Computed values

Formula & System & Method & Remark & Share of the named motion in the band [%] \\
\hline
α-cristobalite SiO$_2$(101) surface with 4.9 single silanol groups per nm² & band of the rock of CH3 bonded to N (mixed with the antisymmetric deformation of CH3 bonded to N; the highest in wavenumber of 3 such; 2 modes per cell) at the reacting site after the step O-H* + HfCp(NMe2)3 → O-Hf(C5H5)(NMe2)2* + HNMe2, cell covering 1.6 square nanometres & r2SCAN+rVV10 & the product may have lower forms & 63 \\
otherwise H-terminated Si(110) & band of the bend of H bonded to two Si (one mode per cell) at the reacting site after the step SiH3* → SiH* + H2(g) (at two bonded surface atoms (Ge-SiH3 and Ge-H)), cell covering 1.3 square nanometres & r2SCAN+rVV10 & the product may have lower forms & 78 \\